DFT results

MgScCu2Ga2 (P-3m1, trigonal) by DFT-r2SCAN -> DOS near EF (about ±0.2 eV) 0.404 states/eV per atom
Ba2In5Al2Ga (P-4m2) by DFT-r2SCAN -> DOS near EF (about ±0.4 eV) 0.271 states/eV per atom, ΔH_mix relative to Ba2In5Al3 (P-4m2) and Ba2In5Ga3 (P-4m2) -4.078 meV/atom
NbGe (P213, cubic), (001) surface, 7.6 Å film by DFT-PBEsol -> surface energy per unit area 1.92 J m⁻²
Ba5V5O14 (P-3m1), Lu substituting for Ba (9-fold site), 1 in 5 by DFT-r2SCAN (remark: doubtful) -> lattice constant a 5.721 Å, lattice parameter c 12.01 Å, average nearest-neighbor distance at the 9-coordinate dopant site 2.729 Å, change in average atomic volume -1.935 %
Ti3Pd7 (C2/m, monoclinic) by BEEF-vdW (remark: doubtful: it includes the strain energy of another functional's geometry) -> formation energy -0.55 eV/atom
YAlSi (I41md, tetragonal), neutral interstitial Ar, 30-atom cell, from the pure elements by r2SCAN+D3(BJ) (remark: doubtful: it includes the strain energy of another functional's geometry) -> formation energy E_f 6.09 eV
Rh2NiGa3 (P4/mmm, tetragonal), neutral Rh vacancy, 24-atom cell by DFT-r2SCAN -> mean radial displacement of the defect's first coordination shell (positive outward) -0.042 Å, maximum host-atom displacement Δr_max 0.099 Å
HNiOCl (Cm, monoclinic), Pd-for-Ni substitution, 1 in 9 by PBEsol+DMFT -> largest paramagnetic-state d-shell local moment at long times 1.875 μB, largest unscreened (instantaneous) d-shell local moment 1.908 μB
CsSnF2Br (Cm, monoclinic), (010) surface, 3.6 Å film by BEEF-vdW -> computed Eg 3.29 eV
Fe5Co4Pd (P4/m, tetragonal), (110) surface, 9.0 Å film by DFT-PBEsol -> WF 4.19 eV
Zr5RuFe4 (P4/mmm), (110) surface, 4.5 Å film by PBEsol+DMFT -> largest paramagnetic-state d-shell local moment at long times 0.754 μB, largest unscreened (instantaneous) d-shell local moment 1.884 μB, quasiparticle mass enhancement factor m*/mb 1.641
Mg2Cd4S5Te (Cm) by PET-OMAD-S (machine-learned potential) -> formation energy -0.79 eV/atom
Hf2PtAl2 (P4/mbm, tetragonal), Zn-for-Al substitution, 1 in 16 by DFT-HSE06 -> substitution energy E_sub 0.92 eV
La2NiS (Cmcm, orthorhombic), (001) surface, 4.1 Å film by DFT-r2SCAN (remark: doubtful: it includes the strain energy of another functional's geometry) -> surface energy per unit area 0.99 J m⁻²
Co2VGe2 (I4/mmm, tetragonal) by PET-OMat-S (machine-learned potential) -> V/N 13.8 Å³ per atom
Sr2MgBiP (Cmc21, orthorhombic) by PET-OMat-S (machine-learned potential) -> polycrystalline transverse sound velocity 2.210 km/s, θD from the mean sound velocity 230.8 K